DFT results

Q: What does detailed balance with unit sticking on r2SCAN+rVV10//rev-vdW-DF2 give for CHCCHCHCHO adsorbed on Pt(111) (remark: the same calculation in rev-vdW-DF2 missed its lab check on binding energies)?
A: The log10 of the desorption rate constant in s⁻¹ (200 °C) is -21.7, the log10 of the desorption rate constant in s⁻¹ (300 °C) is -14.4 and the log10 of the desorption rate constant in s⁻¹ (400 °C) is -9.3.